| Crystal | Case | Method | Shortest nonbonded distance from adsorbate H to surface Mo [Å] | Largest change in C-H bond length on adsorption [Å] | Largest change in C-C bond length on adsorption [Å] |
|---|---|---|---|---|---|
| C2H6 adsorbed on a freestanding MoS2 monolayer with one S vacancy per 16 top-layer S sites | associative (non-dissociative) adsorption at 0.72 nm⁻² | r2SCAN+rVV10 | 3.56 | 0.002 | 0.000 |